DFT results

Y4AsP2 (space group P2_1/m, No. 11); r2SCAN-L; density of states within about 0.4 eV of the Fermi level: 0.583 states/eV per atom